First-principles data

| formula | space group | method | bulk modulus K [GPa] |
|---|---|---|---|
| rhombohedral Ba₂STe | R3̄m | r2SCAN meta-GGA | 37 |